m-HfO2, Sn_Hf–Lu_Hf pair, charge +1, spin 1, about C1 symmetry, nucleus: O with 2 Hf at 2.12 to 2.21 Å and 1 Lu at 2.23 Å, with the most spin
functional: r²SCAN on HSE06 geometries
remark: in a test radical the isotropic part was over 25% off the all-electron value
isotropic ¹⁷O hyperfine coupling a: -38.0 MHz
axial ¹⁷O hyperfine coupling b (A∥ = a + 2b): -48.3 MHz